Simulation summary

BaZn2Sb2(100) (space group P4/nmm), 5.0 Å thick film by BEEF-vdW (remark: doubtful: it includes the strain energy of another functional's geometry) → surface energy 0.40 J/m^2
YPt2Al(10-10) (space group P63/mmc), 11.2 Å thick film by vdW-DF-cx (remark: doubtful: it includes the strain energy of another functional's geometry) → surface energy 2.22 J/m^2
Sc3BiTe2(100) (space group I4/mmm), 8.3 Å thick film by DFT-r2SCAN → surface energy 0.77 J/m^2
Sc5GeTe4(110) (space group I4/m), 12.9 Å thick film by PET-MAD-S 1.6 (machine-learned potential) → surface energy 0.55 J/m^2
Ni5Cu(11-20) (space group P-6m2), 3.7 Å thick film by DFT-HSE06 (remark: doubtful: it includes the strain energy of another functional's geometry) → surface energy 1.62 J/m^2
Ni6GeTe2 (space group I4mm), (100) surface, 7.4 Å film by DFT-HSE06 (remark: doubtful: it includes the strain energy of another functional's geometry) → surface energy 1.08 J/m^2
Fe3Pt2Ni(100) (space group C2/m), 19.2 Å thick film by DFT-HSE06 (remark: doubtful: it includes the strain energy of another functional's geometry) → surface energy 1.35 J/m^2
YMn2Ge2(100) (space group I4/mmm), 5.8 Å thick film by DFT-r2SCAN (remark: doubtful) → surface energy 1.56 J/m^2
Mn2Ga2Sn(0001) (space group P-3m1), 9.9 Å thick film by vdW-DF-C09 (remark: doubtful: it includes the strain energy of another functional's geometry) → surface energy 1.85 J/m^2
K2CuCoH6(11-20) (space group P-3m1), 11.1 Å thick film by DFT-PBEsol → surface energy 0.39 J/m^2
U2Co2Al(100) (space group P4/mbm), 3.5 Å thick film by DFT-PBEsol → surface energy 2.25 J/m^2
Y3Ag2Al(10-10) (space group P-3m1), 8.7 Å thick film by PET-OMat-S (machine-learned potential) → surface energy 0.98 J/m^2
InAl3AsSb3 (space group Cm), (010) surface, 4.3 Å film by DFT-HSE06 → surface energy 0.45 J/m^2
PbSnSe2 (space group Cmmm), (001) surface, 15.1 Å film by r2SCAN+rVV10 → surface energy 0.34 J/m^2
V3W3Mo2(100) (space group Immm), 6.1 Å thick film by r2SCAN+rVV10+SOC (remark: doubtful: the cells may differ in a second way, such as a distortion that only some of them made, so their differences needn't come from the stated change) → surface energy 3.90 J/m^2
LaY4As5(110) (space group C2/m), 7.8 Å thick film by rMS-RPBEl (remark: doubtful: it includes the strain energy of another functional's geometry) → surface energy 1.31 J/m^2